NbMn2S6 in C2/m, 2D sheet, 2-layer by HSE06+D3(BJ) -> work function 5.4 eV
SrCu2As2 in P4/nmm, (100) surface, 10.6 Å film by optPBE-vdW -> work function 4.1 eV
(100)-oriented PtAu3In2 surface in C2/m, 6.3 Å thick by DFT-PBEsol -> work function 4.5 eV
CaCuPtGe2 in I-4m2, (100) surface, 8.4 Å film by hybrid DFT (HSE06) -> work function 4.0 eV
(001)-oriented Na2Li2IrO4 surface in C2/m, 18.0 Å thick by DFT (r2SCAN) -> work function 2.6 eV
MgPdAuZn, (110) film, about 13 Å thick, with Cu for the outermost Au by DFT-PBEsol -> work function 4.3 eV
Au5Ag, slab model of the (10-10) surface, film thickness ca. 9 Å, Miller–Bravais indices {11-20} in the hexagonal parent, Mg substitution at the outermost Au positions by DFT (r2SCAN) -> work function 3.2 eV
(11-20)-oriented Y3Bi2S surface in P-3m1, 8.4 Å thick by r2SCAN+SOC (remark: doubtful) -> work function 3.5 eV
PtTa2S2Se4, P atom occupying a Se lattice site (3-fold site) in a sheet, x_P = 25% by AM05 (remark: doubtful) -> work function 5.6 eV
Y3Sb2Te, slab model of the (10-10) surface, parent-cubic {211} orientation, thickness of about 11 Å, with replacement of the outermost yttrium by scandium by DFT-PBEsol -> work function 3.8 eV
(100)-oriented SrMg2AuGa surface in I4mm, 4.4 Å thick by DFT-PBEsol -> work function 3.1 eV
Sc3RhGaAl2Sn2 in Amm2, (010) surface, 12.0 Å film by rev-vdW-DF2 -> work function 3.8 eV
(100)-oriented BaPtPdIn2 surface in P4/nmm, 9.5 Å thick by DFT (r2SCAN) (remark: doubtful: the cells may differ in a second way, such as a distortion that only some of them made, so their differences needn't come from the stated change) -> work function 3.4 eV
(100)-oriented Y2SiS surface in I41/amd, 11.2 Å thick by DFT-PBEsol -> work function 3.8 eV
(110)-oriented ordered Hf1.5Zr0.5Co surface in Pmc21, 7.6 Å thick by HISS -> work function 3.4 eV
(010)-oriented Ag3InSn2 surface in Cmcm, 4.3 Å thick by HSEsol -> work function 4.2 eV
(10-10)-oriented SrRh2 surface in P63/mmc, 14.0 Å thick by DFT (r2SCAN) -> work function 2.5 eV
TiMoAl2 in Imm2, (010) surface, 12.6 Å film by r2SCAN+D3(BJ)-ATM -> work function 4.3 eV
(110)-oriented TaTcIrAl surface in F-43m, 8.7 Å thick by DFT-PBEsol -> work function 4.7 eV
(0001)-oriented NiSn3 surface in P63/m, 7.9 Å thick by DFT-PBEsol -> work function 4.1 eV
(11-20)-oriented Hf4GaGeC2 surface in P-6m2, 8.2 Å thick by HISS -> work function 3.4 eV
(11-20)-oriented RuRh2Pd surface in R-3m, 6.7 Å thick by hybrid DFT (HSE06) -> work function 4.5 eV
WMoPt4, (110) film, about 8 Å thick by DFT (r2SCAN) -> work function 5.0 eV
CoPt3Ni3, slab model of the (010) surface, film thickness ~7 Å, plane indexed on the ordered lattice, Pd replacing the outermost Pt atoms by HSEsol -> work function 4.9 eV
(100)-oriented Sc5Sb4S surface in I4/mmm, 4.0 Å thick by DFT (r2SCAN) -> work function 3.9 eV
(010)-oriented PtAu5 surface in Cmmm, 17.9 Å thick by DFT (r2SCAN) (remark: doubtful: the k-mesh, or the interpolation on it, may be too coarse) -> work function 5.1 eV
(100)-oriented SrLa5Au6 surface in Cmmm, 7.9 Å thick by r2SCAN+SOC -> work function 2.8 eV
CoTeI in Pmmn, 2D sheet, 3-layer by DFT (r2SCAN) -> work function 5.2 eV
(001)-oriented Sr2Pd2In3 surface in C2/m, 13.9 Å thick by DFT (r2SCAN) -> work function 3.7 eV
Y4Rh2Au, slab model of the (10-11) surface, thickness ≈ 12 Å, indices referred to the ordered cell by DFT-PBEsol -> work function 3.0 eV
(110)-oriented V3Fe2 surface in P4/mmm, 4.1 Å thick by DFT-PBEsol -> work function 4.7 eV
(110)-oriented BaSr3Pd surface in Cmc21, 22.2 Å thick by DFT (r2SCAN) -> work function 2.2 eV